DFT results

formula, space group, case, theory, remark, result
AuGaSSe, Cm, +0.5% biaxial strain in the (001) plane, PBE+D3(BJ), doubtful, electronic DOS in a window of about ±0.2 eV centered on the Fermi energy 0.227 states/eV per atom
ZnGeN2, "P3m1, trigonal", -, PET-OMat-S (machine-learned potential), -, formation energy -0.06 eV/atom